Computed values

## C4 N1 Na4 P3 (Pmm2, orthorhombic)
GGA-PBEsol results
remark: doubtful
hole mass (harmonic mean over directions): 1.224 m_e

## PbCd6S7 (R3m)
HSE results
density: 4.902 g/cm³
mean distance to the nearest neighbour: 2.567 Å
lattice constant a: 4.189 Å
lattice constant c: 73.97 Å
mean distance from the Pb site to its 4 nearest neighbours: 2.832 Å